{"formula": "adsorbate-free Mo(110)", "case": "In atom (in C2H6In; bonded to 2 C, and to 4 Mo of the surface) of the adsorbed product of the step InMe3 → InMe2* + Me*, adsorbate coverage of 0.89 per nm²", "xc": "r²SCAN ΔSCF on r²SCAN+rVV10 geometries", "remark": "not checked against measurements; the product may have lower forms", "core-level In 3d5/2 binding-energy shift (relative to In bonded to 3 C in gaseous InMe3, after adding the adsorbate-free surface's work function) [eV]": -2.11, "initial-state part of the In 3d5/2 shift (relative to In bonded to 3 C in gaseous InMe3, after adding the adsorbate-free surface's work function) [eV]": 1.03, "final-state (screening) part of the In 3d5/2 shift (relative to In bonded to 3 C in gaseous InMe3, after adding the adsorbate-free surface's work function) [eV]": -3.14}
{"formula": "non-crystalline In–Ga–Zn oxide with [In]:[Ga]:[Zn] = 3:1:1", "case": "O atom (bonded to 2 In and 1 Ga at 1.81 to 2.17 Å), sample 4, generated by quenching, no defect introduced", "xc": "r²SCAN with semicore states", "remark": "such values missed their lab check; a learned potential made the glass; the sign means little, as η is near 1", "nuclear quadrupole coupling constant C_Q of ¹⁷O [MHz]": 3.90}
{"formula": "amorphous In-Ga-O with In:Ga = 1:1", "case": "In atom (bonded to 4 O and 1 H; to 5 O without the defect; 1.92 Å from the defect) at interstitial H (charge -1; as H on metal; nearest metals Ga at 1.5 Å, In at 1.9 Å, In at 3.1 Å, Ga at 3.2 Å and Ga at 3.2 Å)", "xc": "LAK on r²SCAN geometries", "remark": "such values missed their lab check, which had only other elements; a learned potential made the glass; usually not the lowest form at this charge", "¹¹⁵In quadrupolar coupling constant C_Q [MHz]": -200}
{"formula": "otherwise adsorbate-free Si(001)-(2×1)", "case": "reaction Br* + H* → HBr(g) (recombinative desorption) at facing atoms of two dimer rows (Si-Br and Si-H), surface supercell of 2.36 nm²", "xc": "rev-vdW-DF2//r²SCAN+rVV10", "remark": "r2SCAN+rVV10 missed its lab check on barriers; a spin crossing wasn't calculated; a state with two lone dangling bonds may have a lower, spin-polarized form; no saddle was found", "forward activation energy [eV]": 2.35}
{"formula": "amorphous InGaZnO4 with a low mass density of 5.53 g cm⁻³", "case": "In atom (bonded to 5 O; to 6 O without the defect; 2.56 Å from the defect) at an O vacancy (charge +2; the missing O was bonded to 3 In and 1 Ga; nearest metals Ga at 2.1 Å, In at 2.3 Å, In at 2.6 Å, In at 2.6 Å and Ga at 3.3 Å)", "xc": "LAK on r²SCAN geometries", "remark": "such values missed their lab check, which had only other elements; a learned potential made the glass; includes a lasting rearrangement of the glass", "¹¹⁵In quadrupolar coupling constant C_Q [MHz]": 121}
{"formula": "C-type yttrium(III) oxide", "case": "zinc interstitial defect (Zn_{i})", "xc": "G0W0@r²SCAN + r²SCAN relaxation energies", "remark": "a lower state may be missing; a charge may not be stable; the host's gap may be too narrow; not converged with the cell's size; not checked against measurements", "(0/−) CTL above the VBM [eV]": 5.46}
{"formula": "gaseous LaBr3", "case": "name: lanthanum tribromide", "xc": "ωB97M-V//ωB97X-D3(BJ)", "positive-ion energy change on relaxing from the neutral's geometry [eV]": -1.14, "anion relaxation energy (E_relaxed − E_neutral geometry) [eV]": -0.14}
{"formula": "SiO2 (amorphous, surface OH: 4.1 nm⁻²)", "case": "band of the antisymmetric C-H stretch of CH3 bonded to C (2 modes per cell) at the reacting site after the step O-H* + Si(nPr)Cl3 → O-Si(nPr)Cl2* + HCl, simulation cell of 1.5 nm²", "xc": "rev-vdW-DF2", "remark": "such values missed their lab check in r2SCAN+rVV10; one small patch, and a learned potential made the glass; the product may have lower forms", "mean harmonic wavenumber weighted by IR intensity [cm⁻¹]": 3011}
{"formula": "non-crystalline In–Ga–Zn oxide with [In]:[Ga]:[Zn] = 2:3:1", "case": "O atom (bonded to 2 In and 1 Ga at 1.83 to 2.24 Å), sample 1, generated by quenching, no defect introduced", "xc": "HSE06 on r²SCAN geometries", "remark": "such values missed their lab check; a learned potential made the glass", "nuclear quadrupole coupling constant C_Q of ¹⁷O [MHz]": 4.67}
{"formula": "monoclinic zirconium oxide", "case": "substitutional silicon on the zirconium site neighboring a native oxygen interstitial (Si_{Zr}–O_{i}), -2 charge state, on the oxygen site with 3 zirconium neighbors between 2.05 and 2.16 Å", "xc": "r²SCAN", "remark": "such values missed their lab check", "initial-state O 1s core-level shift ΔEB with respect to the perfect crystal for the atom at 3.2 Å from the defect centre [eV]": -0.56, "initial-state O 1s core-level shift ΔEB with respect to the perfect crystal for the atom at 3.3 Å from the defect centre [eV]": -0.95, "initial-state O 1s core-level shift ΔEB with respect to the perfect crystal for the atom at 3.8 Å from the defect centre [eV]": -0.67, "initial-state ΔEB(O 1s), defective minus perfect crystal, for a single atom 4.1 Å from the defect centre (lower signed value of 2 site types there) [eV]": -0.50, "initial-state ΔEB(O 1s) w.r.t. perfect crystal (one atom at r = 4.1 Å from defect center, higher-valued of 2 site types at this r) [eV]": 0.11, "initial-state O 1s core-level shift ΔEB with respect to the perfect crystal for the atom at 4.4 Å from the defect centre [eV]": 0.15}
{"formula": "hydroxylated m-HfO2(-111) (2.3 terminal OH/nm², 2.3 bridging OH/nm²)", "case": "reaction aniline → NHPh* + H* (by N-H scission), supercell area 1.31 nm², p_gas = 10 Pa", "xc": "transition-state theory on r²SCAN+rVV10", "remark": "this method missed its lab check on sticking probabilities; the adsorbed and transition states count from slightly different forms of the surface; the reference surface relaxed to a lower form; the surface rearranged as it relaxed; with estimated vibrations", "log10(ν / s⁻¹) of the reaction out of the adsorbed state at 250 °C": 13.8, "decadic logarithm of the rate coefficient in s⁻¹ for reaction out of the adsorbed state at 250 °C": 4.9}
{"formula": "the reactant complex of the gas-phase protolysis MoCl4 + (CH3)2NNH2 → Mo(CH3N(CH3)NH)Cl3 + HCl", "case": "triplet", "xc": "PW6B95-D3(BJ)//ωB97X-D3(BJ)", "remark": "not checked against measurements", "H − H(separated reactants) at 298 K [kJ/mol]": -110.2}
{"formula": "ScNi2Ga", "sg": "Fm-3m", "xc": "r²SCAN", "remark": "not checked against measurements", "(ħω_p)² [eV²]": 29.0}
{"formula": "α-aluminium oxide", "case": "native aluminum interstitial (Al_{i}), in the q = -1 charge state", "xc": "r²SCAN", "remark": "such values missed their lab check", "initial-state O 1s core-level shift ΔEB with respect to the perfect crystal for the atom at 3.2 Å from the defect centre [eV]": -0.67, "initial-state O 1s core-level shift ΔEB with respect to the perfect crystal for the atom at 3.3 Å from the defect centre [eV]": -0.78}
{"formula": "individual F atom on a suspended single-layer h-BN membrane with an isolated boron monovacancy", "xc": "rev-vdW-DF2 on r²SCAN+rVV10 geometries", "remark": "barely checked against measurements; a lower state that displaces an atom of the sheet isn't counted", "E_ads at the preferred site (vs. isolated atom, > 0 if bound) [eV]": 3.24, "energy relative to ½ F2 (at its deepest site) [eV]": -2.06, "energy relative to an adatom on the pristine sheet (at its deepest site) [eV]": -1.16}
{"formula": "bare Pt(111)", "case": "reaction HfCp2Cl2 → Hf(C5H5)Cl2* + C5H5* (HfCp2Cl2 = dichlorobis(cyclopentadienyl)hafnium), 1.07 nm² cell", "xc": "r²SCAN+rVV10", "remark": "not checked against measurements; its electronic state is in doubt", "reaction energy from the separated reactants to the adsorbed products [eV]": -3.80}